{"formula": "Li2LaYCu4P4", "sg": "P-3m1", "case": "1 + 1 superlattice", "xc": "PET-MAD-S 1.6 (machine-learned potential)", "bulk elastic modulus [GPa]": 90}